{"compound": "graphite (C)", "space_group": "P63/mmc", "system": "sheet, 2 layers", "method": "LDA", "cleavage energy E_cl [J m⁻²]": 0.14}
{"compound": "Pt6SiGe2", "space_group": "P-6", "method": "LDA", "remark": "doubtful: it includes the strain energy of another functional's geometry", "ΔE_f [eV/atom]": -0.46}
{"compound": "Nb1 S3 Te1 W1", "space_group": "P3m1, trigonal", "system": "substitutional P impurity at the S site (P_S) (site 1 of 3), substitution level 1/12", "method": "PBEsol", "remark": "doubtful", "mean density of states in a window of roughly ±0.4 eV centred on E_F [states/eV per atom]": 0.502}
{"compound": "Cd1 Te2 Zn1", "space_group": "P3m1, trigonal", "system": "-0.5% biaxial strain in the (0001) plane", "method": "HSE06", "calculated largest eigenvalue gap in the neighborhood of the Fermi level [eV]": 1.447, "calculated gap between the highest occupied and lowest unoccupied levels [eV]": 1.447}
{"compound": "In6 S2 Se3 Te1", "system": "freestanding sheet", "method": "HSE06@PBE", "remark": "doubtful", "ionization energy [eV]": 6.57}
{"compound": "orthorhombic tridymite (SiO2)", "space_group": "C2221", "system": "(110) surface, 13.1 Å film", "experimental value": "SiO2 (phase not stated): electron affinity = 0.9 eV", "method": "HSE06@PBE", "electron affinity χ [eV]": 4.31}
{"compound": "RuIr", "space_group": "P-6m2", "system": "(11-20) surface, 5.4 Å film", "method": "LDA", "electron work function [eV]": 4.69}
{"compound": "As2 Ir1 La1 Ni1", "space_group": "Cmme, orthorhombic", "method": "PBE", "mean density of states in a window of roughly ±0.4 eV centred on E_F [states/eV per atom]": 0.541}